Sc2RuNi (P4/mmm, no. 123), (110)-oriented surface, thickness t = 6.7 Å by GGA-PBEsol => work function φ 4.10 eV
Ir2PdGa3 (P4/mmm, no. 123), (110)-oriented surface, thickness t = 4.1 Å by GGA-PBEsol => work function φ 5.02 eV
HfTi2N (Cmmm), (100) surface, 11.4 Å film by HSE => work function φ 4.39 eV
Nb3W4 (R-3m, no. 166), (10-11)-oriented surface, thickness t = 7.7 Å by mBEEF => work function φ 4.22 eV
AuCu2Zn (Pmmm, no. 47), (110)-oriented surface, thickness t = 17.4 Å by r²SCAN => work function φ 4.92 eV
Mg4Ag5Sn (P4/mmm), (110) surface, 7.2 Å film by r²SCAN => work function φ 4.06 eV
YCu2Zn (Pnma, no. 62), (100)-oriented surface, thickness t = 3.4 Å by GGA-PBEsol => work function φ 3.75 eV
IrCo5Al6 (Cmmm, no. 65), (010)-oriented surface, thickness t = 12.1 Å by vdW-DF-cx => work function φ 4.79 eV
BaAg2 (P6/mmm, no. 191), (11-20)-oriented surface, thickness t = 9.6 Å by HSE12 => work function φ 2.77 eV
Ta3W2Ru (P4/mmm, no. 123), (101)-oriented surface, thickness t = 12.1 Å by optB88-vdW => work function φ 4.05 eV
FeCo2Ni (P4mm, no. 99), (110)-oriented surface, thickness t = 7.0 Å by BEEF-vdW => work function φ 4.81 eV
WPd3 (Pmmn, no. 59), (100)-oriented surface, thickness t = 4.5 Å by rev-vdW-DF2 (remark: doubtful) => work function φ 5.17 eV